the aqueous equilibrium [B(C2H4NO2)(OH)2] + C2H5NO2 ⇌ [B(C2H4NO2)(C2H5NO2)(OH)2], ligand, in any protonation state: glycinate by ωB97M-V/C-PCM//B3LYP-D4 with no outer waters (remark: not checked against measurements, and ωB97M-V/SMD's mean absolute error on binding constants is 9.3 log units) => common logarithm of the reaction equilibrium constant at 25 °C -4.3
reactant complex of the gas-phase abstraction Pt(MeCp)(CH3)3 + CF3 → Pt(MeCp)(CH2)(CH3)2 + CHF3, spin doublet by ωB97M-V//ωB97X-D3(BJ) (remark: not checked against measurements) => 298 K enthalpy referenced to the isolated reactants -7.2 kJ mol⁻¹
the reaction Si3H8* → SiH3SiH2SiH2* + H* on Si-terminated CoSi2(111) precovered with 0.7 iPr-dad per nm², 1.49 nm² cell, iPr-dad: 1,4-diisopropyl-1,4-diazabutadiene by RPBE//rev-vdW-DF2 (remark: an adsorbed state may be short-lived) => transition-state energy relative to the separately adsorbed products 1.48 eV
loss of one H atom from adsorbed HCOOH to the Mo(321) surface, leaving HCOO* and H*, at a (CH3)3CN precoverage of 3.0 per nm², simulation cell of 1.67 nm² in the surface plane by harmonic transition-state theory on optB88-vdW//rev-vdW-DF2 (remark: the same calculation in rev-vdW-DF2 missed its lab check on clean surfaces' barriers; the layer rearranges into a lower form than its reference; the layer has a lower arrangement that the search missed; counts from the reactant's rearranged layer; the search may have missed a lower arrangement of the layer) => log10 of the forward rate constant in s⁻¹ at 200 °C 8.8, log10 of the forward rate constant in s⁻¹ at 300 °C 9.6, log10 of the forward rate constant in s⁻¹ at 400 °C 10.1
Al [Fm-3m], Sb on Al's site at the 1/2⟨110⟩ 60° dislocation, Burgers vector 1/2⟨110⟩, line along ⟨110⟩, glide plane (111), one defect per 8.5 Å of line by DFT-PBEsol (remark: the same calculation in r2SCAN missed its lab check) => segregation energy to the dislocation, sign chosen so that positive means attraction 0.47 eV
monoclinic (P21/c) Hf0.25Zr0.75O2 with La on 6.25% of the cation sites and compensating vacancies on 1.56% of the O sites, stress-free, one quasi-random Zr23Hf7La2O63 cell by DFT (LDA) => average clamped static dielectric constant 19.7, lowest principal static κ at fixed strain 16.3, intermediate principal static κ at fixed strain 20.6, highest principal static relative permittivity at constant strain 22.1
gas-phase dissociative ionization e⁻ + MnMe(CO)3 → Mn(CO)3⁺ + CH3 + 2 e⁻ by CCSD(T)//ωB97X-D3(BJ) (remark: not checked against measurements; some of this molecule's thresholds have a large triples correction; a ground state's spin is unsure) => 0 K thermochemical threshold energy 9.08 eV
amorphous HfO2 on amorphous InGaZnO4, O atom (bonded to 1 Zn at 1.96 Å and 2 Hf at 1.98 to 2.36 Å; 2.1 Å into the amorphous HfO2 from the interface) in a stack by HSE06 ΔSCF (remark: atoms' shifts narrowly missed their lab check; one small model of the interface) => O 1s XPS peak shift towards higher binding energy from the average position inside the amorphous HfO2 -0.34 eV